Computed values

the gas-phase ion-pair formation e⁻ + CuCl(PF3) → Cu(PF3)⁺ + Cl⁻ + e⁻ / ωB97M-V//ωB97X-D3(BJ) (remark: not checked against measurements) / thermochemical reaction threshold ΔE(0 K) 7.76 eV
gas-phase dissociative ionization e⁻ + SnH2(OMe2) → SnH2⁺ (as loosely held pieces) + Me2O + 2 e⁻ / CCSD(T)//ωB97X-D3(BJ) (remark: not checked against measurements) / thermochemical reaction threshold ΔE(0 K) 8.41 eV
dissociative electron attachment to gas-phase C2HF5 yielding CF3CHF⁻ + F, parent molecule: pentafluoroethane / r2SCAN-D4//ωB97X-D3(BJ) (remark: not checked against measurements) / thermochemical reaction threshold ΔE(0 K) 3.58 eV
the gas-phase dissociative ionization e⁻ + Ni(NH2) → Ni⁺ + NH2 + 2 e⁻ / B2GP-PLYP-D3(BJ)//ωB97X-D3(BJ) (remark: not checked against measurements; the double hybrid and the other functionals disagree; spin-contaminated; an electronic state is unsure) / thermochemical reaction threshold ΔE(0 K) 9.42 eV
gas-phase dissociative electron attachment e⁻ + (CH2SiH2)3 → C3H11Si3⁻ (SMILES [CH]1[SiH2]C[SiH2]C[SiH2]1) + H, parent molecule: 1,3,5-trisilacyclohexane / ωB97M-V//ωB97X-D3(BJ) (remark: not checked against measurements) / thermochemical reaction threshold ΔE(0 K) 2.32 eV
reaction Mo(C6H6)(CO)2(g) + e⁻ → Mo(C6H6)(CO)⁻(g) + CO⁺(g) + e⁻ / ωB97M-V//ωB97X-D3(BJ) (remark: not checked against measurements) / thermochemical reaction threshold ΔE(0 K) 15.49 eV
electron-induced cleavage of a free RuCl2(CO)3 molecule into neutral RuCl2(CO)2, the CO⁺ fragment ion and 2 outgoing electrons / B2GP-PLYP-D3(BJ)//ωB97X-D3(BJ) (remark: not checked against measurements) / thermochemical reaction threshold ΔE(0 K) 15.47 eV
I⁺ + RuO2I⁻ ion-pair channel of gas-phase RuO2I2 under electron impact / CCSD(T)//ωB97X-D3(BJ) (remark: not checked against measurements; some of this molecule's thresholds have a large triples correction; includes a large, rough spin-orbit shift) / thermochemical reaction threshold ΔE(0 K) 8.42 eV
the gas-phase dissociative ionization e⁻ + GeH2F2 → GeHF2 + H⁺ + 2 e⁻ / ωB97M-V//ωB97X-D3(BJ) (remark: not checked against measurements) / thermochemical reaction threshold ΔE(0 K) 16.94 eV
the gas-phase dissociative ionization e⁻ + HNO → NH⁺ + O + 2 e⁻ / r2SCAN-D4//ωB97X-D3(BJ) (remark: not checked against measurements; a ground state's spin is unsure) / thermochemical reaction threshold ΔE(0 K) 18.55 eV
electron-attachment-induced cleavage of vapor-phase MoCl2(CO)3 into neutral MoCl(CO)3 and the atomic chlorine anion / B2GP-PLYP-D3(BJ)//ωB97X-D3(BJ) (remark: not checked against measurements; a ground state's spin is unsure) / thermochemical reaction threshold ΔE(0 K) -0.46 eV
gas-phase ion-pair formation e⁻ + Nb(NMe2)5 → Nb(NMe2)4⁺ + NMe2⁻ + e⁻ / B2GP-PLYP-D3(BJ)//ωB97X-D3(BJ) (remark: not checked against measurements) / thermochemical reaction threshold ΔE(0 K) 6.53 eV
the gas-phase dissociative ionization e⁻ + HfCp2(OH) → HfCp2 + OH⁺ + 2 e⁻ / PBE0-D3(BJ)//ωB97X-D3(BJ) (remark: not checked against measurements; a ground state's spin is unsure) / thermochemical reaction threshold ΔE(0 K) 18.29 eV
gas-phase ion-pair formation e⁻ + 1-C4H8 → CH2CHCH2CH2⁺ (rearranged) + H⁻ + e⁻, parent molecule: 1-butene / PBE0-D3(BJ)//ωB97X-D3(BJ) (remark: not checked against measurements) / thermochemical reaction threshold ΔE(0 K) 10.21 eV
gas-phase dissociative ionization e⁻ + AlCl2(NHMe) → AlCl(NHMe)⁺ + Cl + 2 e⁻ / B2GP-PLYP-D3(BJ)//ωB97X-D3(BJ) (remark: not checked against measurements) / thermochemical reaction threshold ΔE(0 K) 12.19 eV
gas-phase dissociative ionization e⁻ + AlMe2(OtBu) → AlMe2 + OtBu⁺ (rearranged) + 2 e⁻ / B2GP-PLYP-D3(BJ)//ωB97X-D3(BJ) (remark: not checked against measurements) / thermochemical reaction threshold ΔE(0 K) 10.94 eV
gas-phase dissociative electron attachment e⁻ + Ru(MeCp)(dmpd) → Ru(MeCp)⁻ + dmpd, dmpd: 2,4-dimethylpentadienyl / B2GP-PLYP-D3(BJ)//ωB97X-D3(BJ) (remark: not checked against measurements; a ground state's spin is unsure; spin-contaminated) / thermochemical reaction threshold ΔE(0 K) 5.20 eV
ZrCl4⁻ formation by DEA to ZrCl4(py) with loss of pyridine in the gas phase, py: pyridine / ωB97M-V//ωB97X-D3(BJ) (remark: not checked against measurements) / thermochemical reaction threshold ΔE(0 K) -0.70 eV
electron-attachment-induced cleavage of vapor-phase AlCl3(OH2) into neutral AlCl2(OH2) and the atomic chlorine anion / CCSD(T)//ωB97X-D3(BJ) (remark: not checked against measurements) / thermochemical reaction threshold ΔE(0 K) 1.74 eV
the gas-phase dissociative electron attachment e⁻ + SbOCl2 → SbOCl⁻ + Cl / ωB97M-V//ωB97X-D3(BJ) (remark: not checked against measurements) / thermochemical reaction threshold ΔE(0 K) -0.15 eV
dissociative electron attachment to gas-phase GeFBr yielding GeF⁻ + Br / ωB97M-V//ωB97X-D3(BJ) (remark: not checked against measurements) / thermochemical reaction threshold ΔE(0 K) 2.62 eV
free-electron attachment to vapor-phase C2F5Br releasing one fluorine atom and leaving CF2BrCF2⁻ as a loosely bound adduct of its fragments, parent molecule: bromopentafluoroethane / B2GP-PLYP-D3(BJ)//ωB97X-D3(BJ) (remark: not checked against measurements) / thermochemical reaction threshold ΔE(0 K) 2.38 eV
gas-phase dissociative ionization e⁻ + MoO2Cl2(py) → MoOCl2(py) + O⁺ + 2 e⁻, py: pyridine / ωB97M-V//ωB97X-D3(BJ) (remark: not checked against measurements; a ground state's spin is unsure) / thermochemical reaction threshold ΔE(0 K) 18.99 eV
dissociative electron attachment to gas-phase MoO(NH2)2 yielding Mo(NH2)2⁻ + O / r2SCAN-D4//ωB97X-D3(BJ) (remark: not checked against measurements; a ground state's spin is unsure) / thermochemical reaction threshold ΔE(0 K) 6.31 eV